Calculated properties

We ran LAK on r²SCAN geometries on an O atom (bonded to 1 In, 1 Ga and 1 Zn; to 1 In, 2 Ga and 1 Zn without the defect; 3.63 Å from the defect) at interstitial H (charge +1; as a hydroxyl; nearest metals Zn at 2.5 Å, Ga at 2.5 Å, In at 2.6 Å, Zn at 2.6 Å and In at 2.9 Å) in am-InGaZnO₄ (remark: such values missed their lab check; a learned potential made the glass; includes a lasting rearrangement of the glass) and found that its quadrupole coupling C_Q of ¹⁷O is -2.89 MHz. We ran LAK on r²SCAN geometries on an O atom (bonded to 3 Ga; 2.42 Å from the defect) at an O vacancy holding one H (charge -1; as H on metal; the missing O was bonded to 3 Ga; nearest metals Ga at 1.3 Å, Ga at 1.6 Å, Ga at 2.6 Å, Ga at 3.5 Å and Ga at 3.5 Å) in am-Ga₂O₃ (remark: such values missed their lab check; a learned potential made the glass; metals trap two of the electrons, and in HSE06 such forms are almost never as stable as charge +1) and found that its quadrupole coupling C_Q of ¹⁷O is 5.52 MHz. When an O atom (bonded to 1 In, 1 Ga and 1 Zn at 1.82 to 2.13 Å) in amorphous 3:1:2 indium-gallium-zinc oxide (quenched sample no. 2, free of defects) is calculated with r²SCAN (remark: such values missed their lab check; a learned potential made the glass), the quadrupole coupling C_Q of ¹⁷O is 5.08 MHz and the field-gradient asymmetry η is 0.56. When an O atom (bonded to 3 In and 1 Zn; 3.21 Å from the defect) at interstitial H (charge +1; as a hydroxyl; nearest metals In at 2.7 Å, Ga at 2.7 Å, In at 2.8 Å, In at 2.8 Å and Ga at 3.2 Å) in amorphous In-Ga-Zn oxide (In:Ga:Zn = 4:2:3) is calculated with r²SCAN (remark: such values missed their lab check; a learned potential made the glass), the quadrupole coupling C_Q of ¹⁷O is 2.48 MHz and the field-gradient asymmetry η is 0.41. When an O atom (bonded to 3 In and 1 Zn at 2.06 to 2.39 Å) in amorphous 4:1:1 indium-gallium-zinc oxide (quenched sample no. 2, free of defects) is calculated with LAK on r²SCAN geometries (remark: such values missed their lab check; a learned potential made the glass), the quadrupole coupling C_Q of ¹⁷O is 2.81 MHz. When an O atom (bonded to 3 In and 1 Zn; 2.61 Å from the defect) at an O vacancy (charge +2; the missing O was bonded to 2 In, 1 Ga and 1 Zn; nearest metals In at 2.3 Å, In at 2.3 Å, Zn at 2.5 Å, Ga at 2.9 Å and In at 3.3 Å) in amorphous In-Ga-Zn oxide (In:Ga:Zn = 5:1:3) is calculated with HSE06 on r²SCAN geometries (remark: such values missed their lab check; a learned potential made the glass; the structure isn't a minimum in HSE06; includes a lasting rearrangement of the glass), the quadrupole coupling C_Q of ¹⁷O is -3.24 MHz. When an O atom (bonded to 1 In, 2 Ga and 1 Zn; 3.78 Å from the defect) at interstitial H (charge -1; as H on metal; nearest metals Ga at 1.7 Å, In at 2.1 Å, In at 2.4 Å, Zn at 2.8 Å and In at 3.0 Å) in amorphous In-Ga-Zn oxide (In:Ga:Zn = 1:2:1) is calculated with r²SCAN (remark: such values missed their lab check; a learned potential made the glass; usually not the lowest form at this charge; includes a lasting rearrangement of the glass; the sign means little, as η is near 1), the quadrupole coupling C_Q of ¹⁷O is 3.47 MHz and the field-gradient asymmetry η is 0.94.